First-principles data

Compound  System  Method  Remark  Arrhenius activation energy of the reaction from the adsorbed state at 250 °C [eV]  log10 k_fwd (k_fwd in s⁻¹, adsorbed reactant) at 250 °C  log10 of the reverse rate constant in s⁻¹ at 250 °C  log10 of the forward rate per site in s⁻¹ at 250 °C, ignoring the reverse reaction
methylated amorphous SiO₂ with 2.8 Si-CH₃/nm² and 1.4 OH/nm² (model of SiOCH)  reaction C-H* + RuO4 → C-(RuO4·H)* at a full inhibitor layer of methanesulfonic acid (bound by MeSO3H + OH* → CH3SO3* + H2O; 0.7 per nm²), surface cell area 1.45 nm², p = 10 Pa  transition-state theory on ωB97M-V//r²SCAN+rVV10  not checked against measurements; one patch of a glass that a learned potential made; the slab may have a lower form; with estimated vibrations  1.19  0.2  -12.2  -7.5